Calculated properties

## a-InGaZnO (In:Ga:Zn = 3:1:1), In atom (neighbours O at 2.10, 2.14, 2.20 and 2.28 Å; H at 1.81 Å; nearest metal Zn at 2.92 Å; 1.81 Å from the defect) at interstitial H (charge -1; as H on metal; nearest metals In at 1.8 Å, Ga at 1.9 Å, In at 2.8 Å, In at 3.0 Å and In at 3.2 Å)
r²SCAN ΔSCF results
remark: not checked against measurements; a learned potential made the glass; usually not the lowest form at this charge; without the cell's charged background, about 0.2 eV higher per unit of positive charge
In 3d BE shift vs. mean In BE of the defect-free film: -0.18 eV